Simulation summary

Q: What does DFT-PBEsol give for Fe6Al5Ga3 (space group Pm)?
A: The E_f is -0.2 eV per atom.

Task: estimate the rVV10 result for C26H12F6P2S4 (space group P-1).
Answer: E_f -0.3 eV per atom

Q: What does MS-B86bl give for Ta4CoNi (space group Cmme) (remark: doubtful: it includes the strain energy of another functional's geometry)?
A: The E_f is -0.2 eV per atom.

Q: What does SCAN+rVV10 give for LiZrIrSi (space group F-43m)?
A: The E_f is -1.0 eV per atom.

Task: estimate the DFT (r2SCAN) result for IrPd2NiSi4 (space group Pm).
Answer: E_f -0.6 eV per atom

Task: estimate the DFT-PBEsol result for CaAgAs (space group P-6m2).
Answer: E_f -0.7 eV per atom

Task: estimate the DFT (r2SCAN) result for MnPdTe (space group R3m) (remark: doubtful: it includes the strain energy of another functional's geometry).
Answer: E_f -0.4 eV per atom

Task: estimate the WC result for Ti4O5 (space group I4/m) (remark: doubtful: it includes the strain energy of another functional's geometry).
Answer: E_f -2.9 eV per atom

Q: What does SG4 give for Tl2SiS3 (space group C2/m)?
A: The E_f is -0.5 eV per atom.

Q: What does DFT-PBEsol give for B7P2AsSb4 (space group R3m)?
A: The E_f is 0.2 eV per atom.

Task: estimate the MS1 result for Rb2LaYTe4 (space group P2/m).
Answer: E_f -1.6 eV per atom

Task: estimate the RPA@r2SCAN result for HNiSe2 (space group Pmn2_1).
Answer: E_f -0.2 eV per atom